compound & symmetry & theory & remark & formation energy [eV per atom] \\
\hline
Ca$_2$O$_4$Sn & Pbam & SCAN & doubtful: it includes the strain energy of another functional's geometry & -2.78 \\